{"compound": "D019 Fe3Ge(10-10) surface", "space_group": "P63/mmc", "system": "film 13.1 angstroms in thickness", "method": "r2SCAN", "work function [eV]": 4.65}